When TaWSe4 [C2/m] is calculated with PBE (remark: doubtful: it includes the strain energy of another functional's geometry), the formation energy is -0.65 eV/atom.
We ran PBE on a (100) film of RhCo (about 8 Å thick ({0001} on the underlying hexagonal axes), with Ru for the outermost Co) and found that its electronic density of states near the Fermi level (within about 0.2 eV) is 1.528 states/eV per atom, its spin polarisation in the vicinity of the Fermi level is 8.24 % and its largest single-site spin moment (m_max) is 1.418 μB.